Task: estimate the DFT-r2SCAN result for trigonal B1 Ga2 In1 N4 (space group P3m1, trigonal) (remark: doubtful).
Answer: direction-averaged optical dielectric constant 6.024

Task: estimate the DFT-PBEsol result for rhombohedral S3 Sb1 Tl3 (space group R3m, rhombohedral) (uniaxial [11-20] strain of +2.25%, laterally clamped) (remark: doubtful).
Answer: direction-averaged optical dielectric constant 11.07 and long-wavelength index of refraction (isotropic average) 3.327

Task: estimate the PBEsol+D3(BJ) result for β-H2CdO2 ((0001)-plane biaxial strain: -2.4%).
Answer: direction-averaged optical dielectric constant 3.637, long-wavelength index of refraction (isotropic average) 1.907 and signed birefringence (nε − nω) -0.189
When unstrained H2CdO2 (P-3m1) is measured, the refractive index is 1.802 (at 589 nm, in the basal plane).

Task: estimate the DFT-r2SCAN result for tetragonal Ag2 Br2 Cl1 I1 In2 (space group P4mm, tetragonal).
Answer: direction-averaged optical dielectric constant 4.460